rev-vdW-DF2 run on solid Er(phen)(acac)3, molecular solid, space group: P21/c, formula units per primitive cell: 4 finished: ⟨Er–O⟩ = 2.303 Å, ⟨Er–N⟩ = 2.512 Å, shortest intermolecular O···H distance = 2.22 Å, shortest intermolecular C···H distance = 2.56 Å, minimum intermolecular H–H distance = 2.24 Å, shortest intermolecular Er···C distance = 4.06 Å